Computed values

Within DFT (r2SCAN), BiPdY [#186] is found to have a plasma frequency of 0.93 eV, an rms Fermi velocity ⟨v_F²⟩^(1/2) of 3.10 ×10⁵ m/s, a λ × ρ<sub>0</sub> of 257 ×10⁻¹⁶ Ω m², a lowest free-carrier plasma energy of 0.72 eV, a largest intraband plasma frequency of 1.02 eV and a ρλ product along the best axis of 240 ×10⁻¹⁶ Ω m².
In<sub>4</sub>Sc<sub>3</sub>Ca [#166] was studied in DFT (r2SCAN), where its plasma frequency equals 3.22 eV, its rms Fermi velocity ⟨v_F²⟩^(1/2) equals 3.62 ×10⁵ m/s, its λ × ρ<sub>0</sub> equals 19.7 ×10⁻¹⁶ Ω m², its lowest free-carrier plasma energy equals 3.17 eV, its largest intraband plasma frequency equals 3.32 eV and its ρλ product along the best axis equals 18.7 ×10⁻¹⁶ Ω m².
CaYCo4Ge4 [P4/mmm] was studied in DFT (r2SCAN), where its plasma frequency equals 3.20 eV, its rms Fermi velocity ⟨v_F²⟩^(1/2) equals 4.00 ×10⁵ m/s, its λ × ρ<sub>0</sub> equals 20.2 ×10⁻¹⁶ Ω m², its lowest free-carrier plasma energy equals 3.15 eV, its largest intraband plasma frequency equals 3.22 eV and its ρλ product along the best axis equals 19.8 ×10⁻¹⁶ Ω m².
Within DFT (r2SCAN), Ga<sub>4</sub>Pt<sub>3</sub>PdLa<sub>2</sub> [#115] is found to have a plasma frequency of 4.13 eV, an rms Fermi velocity ⟨v_F²⟩^(1/2) of 4.53 ×10⁵ m/s, a λ × ρ<sub>0</sub> of 13.9 ×10⁻¹⁶ Ω m², a lowest free-carrier plasma energy of 2.48 eV, a largest intraband plasma frequency of 4.75 eV and a ρλ product along the best axis of 10.6 ×10⁻¹⁶ Ω m².